First-principles data

- sublimation Li2(C11H26N3)2(s) → Li2(C11H26N3)2(g) (C11H26N3 has SMILES CN(C)CCN(C)CC[N-]C(C)(C)C), molecular crystal, space group P21/c, 4 formula units per primitive cell, an ordered model of a disordered crystal: PBE0-D4//rev-vdW-DF2 (remark: the same calculation in rev-vdW-DF2 missed its lab check on differences between like compounds) magnitude of the static lattice energy (vibrations neglected) 107.2 kJ/mol, latent heat of sublimation at 298 K, estimated by subtracting 2RT from the static energy 102.2 kJ/mol, D4 contribution to ΔE_sub (static) 123.6 kJ/mol
- sublimation 1/2 Zn2(C6H19N4Si)2(hmds)2(s) → ZnC12H37N5Si3(g) (C6H19N4Si has SMILES CN(C)[Si]([NH-])(N(C)C)N(C)C), molecular crystal, space group P21/c, 2 formula units per primitive cell: r2SCAN+rVV10//rev-vdW-DF2 (remark: the same calculation in rev-vdW-DF2 missed its lab check on differences between like compounds) magnitude of the static lattice energy (vibrations neglected) 174.0 kJ/mol, latent heat of sublimation at 298 K, estimated by subtracting 2RT from the static energy 169.0 kJ/mol
- solid Hf(C9H16NO2)2(NEt2)2 (C9H16NO2 has SMILES COCCCN=C(C)C=C(C)[O-]), molecular crystal, space group C2/c, 2 formula units per primitive cell, hypothetical packing copied from the Zr analogue: r2SCAN-D4//rev-vdW-DF2 (remark: the same calculation in rev-vdW-DF2 missed its lab check on differences between like compounds) magnitude of the static lattice energy (vibrations neglected) 142.2 kJ/mol, latent heat of sublimation at 298 K, estimated by subtracting 2RT from the static energy 137.2 kJ/mol, D4 contribution to ΔE_sub (static) 100.9 kJ/mol
- the sublimation Ti2(C5Me5)2F6(s) → Ti2(C5Me5)2F6(g), molecular crystal, space group P21/c, 6 formula units per primitive cell: r2SCAN+rVV10//rev-vdW-DF2 (remark: the same calculation in rev-vdW-DF2 missed its lab check on differences between like compounds) magnitude of the static lattice energy (vibrations neglected) 153.0 kJ/mol, latent heat of sublimation at 298 K, estimated by subtracting 2RT from the static energy 148.1 kJ/mol